Calculated properties

compound	space group	functional	remark	hole mass (harmonic mean over directions) [m_e]
cotunnite-type CaH2	Pnma	DFT-PBEsol	doubtful	1.695